DFT results

monoclinic SrSi4O9 in C2 by MACE-MPA-0 (machine-learned potential) → shear modulus (VRH average) 80.67 GPa, Young's modulus (Voigt–Reuss–Hill average) 204.3 GPa, Poisson's ratio (Voigt–Reuss–Hill average) 0.266, longitudinal wave speed cL in a polycrystal 8.372 km s⁻¹, transverse elastic wave velocity in the polycrystal 4.725 km s⁻¹, elastic Debye temperature θD 697.5 K
NaCa2AsO in P4/mmm by PET-OMAD-S+D3(BJ) (machine-learned potential) → shear modulus (VRH average) 53.18 GPa, Young's modulus (Voigt–Reuss–Hill average) 125.9 GPa, elastic stiffness coefficient c11 150.3 GPa, elastic stiffness coefficient c12 36.37 GPa, elastic stiffness coefficient c13 20.79 GPa, elastic stiffness coefficient c33 142.9 GPa
trigonal BaIn2H2 in P-3m1 by PET-OMAD-S (machine-learned potential) → shear modulus (VRH average) 26.91 GPa, Young's modulus (Voigt–Reuss–Hill average) 63.43 GPa, elastic stiffness coefficient c11 92.78 GPa, elastic stiffness coefficient c12 28.55 GPa, elastic stiffness coefficient c13 12.39 GPa, elastic stiffness coefficient c33 37.99 GPa
In2Ga4N3Sb3 in P3m1 by PET-OMat-S (machine-learned potential) → shear modulus (VRH average) 14.99 GPa, Young's modulus (Voigt–Reuss–Hill average) 41.50 GPa, elastic stiffness coefficient c11 71.31 GPa, elastic stiffness coefficient c12 52.70 GPa, elastic stiffness coefficient c13 46.22 GPa, elastic stiffness coefficient c33 111.7 GPa
CuHg2AlS4 in I-42m by PBEsol → shear modulus (VRH average) 22.51 GPa, Young's modulus (Voigt–Reuss–Hill average) 61.22 GPa, elastic stiffness coefficient c11 90.15 GPa, elastic stiffness coefficient c12 61.40 GPa, elastic stiffness coefficient c13 64.82 GPa
trigonal Ca2CuZn6 in P-3m1 by PBEsol → shear modulus (VRH average) 15.30 GPa, Young's modulus (Voigt–Reuss–Hill average) 42.54 GPa, elastic stiffness coefficient c11 94.40 GPa, elastic stiffness coefficient c12 38.52 GPa, elastic stiffness coefficient c13 59.76 GPa, elastic stiffness coefficient c33 80.17 GPa
AlIn3P3As in Pm by r2SCAN → shear modulus (VRH average) 36.05 GPa, Young's modulus (Voigt–Reuss–Hill average) 92.38 GPa, Poisson's ratio (Voigt–Reuss–Hill average) 0.281, Vickers hardness HV from an empirical formula 5.444 GPa, longitudinal wave speed cL in a polycrystal 5.133 km s⁻¹
rhombohedral ordered SnS0.2Se0.6Te0.2 in R3m by PET-OMAD-S (machine-learned potential) → shear modulus (VRH average) 23.73 GPa, Young's modulus (Voigt–Reuss–Hill average) 61.97 GPa, elastic stiffness coefficient c11 84.41 GPa, elastic stiffness coefficient c12 30.41 GPa, elastic stiffness coefficient c13 45.41 GPa, elastic stiffness coefficient c33 67.44 GPa
tetragonal Cd3Cu in P4/mmm by PET-OMAD-S (machine-learned potential) → shear modulus (VRH average) 24.38 GPa, Young's modulus (Voigt–Reuss–Hill average) 65.95 GPa, elastic stiffness coefficient c11 112.2 GPa, elastic stiffness coefficient c12 80.75 GPa, elastic stiffness coefficient c13 46.56 GPa, elastic stiffness coefficient c33 105.7 GPa
monoclinic AlGaO3 by PET-OMAD-S (machine-learned potential) → shear modulus (VRH average) 84.68 GPa, Young's modulus (Voigt–Reuss–Hill average) 218.3 GPa, maximum phonon frequency at Γ (simulation cell) 773.4 1/cm, alloy formation enthalpy from the C2/m parent compounds Ga2O3 and Al2O3 24.49 meV/atom, Poisson's ratio (Voigt–Reuss–Hill average) 0.289, longitudinal wave speed cL in a polycrystal 7.739 km s⁻¹
hexagonal ordered NaCuSe0.5Te0.5 in P-6m2 by PET-MAD-S 1.6 (machine-learned potential) → shear modulus (VRH average) 22.19 GPa, Young's modulus (Voigt–Reuss–Hill average) 56.39 GPa, elastic stiffness coefficient c11 117.4 GPa, elastic stiffness coefficient c12 50.23 GPa, elastic stiffness coefficient c13 13.95 GPa, elastic stiffness coefficient c33 41.89 GPa
orthorhombic BaS3 in Cmcm by r2SCAN → shear modulus (VRH average) 9.44 GPa, Young's modulus (Voigt–Reuss–Hill average) 24.94 GPa, Poisson's ratio (Voigt–Reuss–Hill average) 0.321, longitudinal wave speed cL in a polycrystal 3.352 km s⁻¹, transverse elastic wave velocity in the polycrystal 1.722 km s⁻¹
trigonal TiPt2O6 in P-31m by PET-OMat-S (machine-learned potential) → shear modulus (VRH average) 98.95 GPa, Young's modulus (Voigt–Reuss–Hill average) 254.9 GPa, elastic stiffness coefficient c11 378.4 GPa, elastic stiffness coefficient c12 167.2 GPa, elastic stiffness coefficient c13 154.2 GPa, elastic stiffness coefficient c33 202.6 GPa
NbNi in Cmcm by MACE-MPA-0 (machine-learned potential) → shear modulus (VRH average) 32.66 GPa, Young's modulus (Voigt–Reuss–Hill average) 92.16 GPa, Poisson's ratio (Voigt–Reuss–Hill average) 0.411, longitudinal wave speed cL in a polycrystal 5.014 km s⁻¹, transverse elastic wave velocity in the polycrystal 1.950 km s⁻¹, elastic Debye temperature θD 268.9 K; vs measured: NbNi (amorphous): Young's modulus 129 GPa
Au9CdIn2 in P-3m1 by MACE-MPA-0 (machine-learned potential) → shear modulus (VRH average) 13.05 GPa, Young's modulus (Voigt–Reuss–Hill average) 37.65 GPa, elastic stiffness coefficient c11 128.7 GPa, elastic stiffness coefficient c12 101.7 GPa, elastic stiffness coefficient c13 100.5 GPa, elastic stiffness coefficient c33 127.5 GPa
La2CuSi in Fm-3m by MACE-MPA-0 (machine-learned potential) → shear modulus (VRH average) 16.59 GPa, Young's modulus (Voigt–Reuss–Hill average) 45.27 GPa, elastic stiffness coefficient c11 73.57 GPa, elastic stiffness coefficient c12 46.88 GPa, elastic stiffness coefficient c44 19.18 GPa, Poisson's ratio (Voigt–Reuss–Hill average) 0.365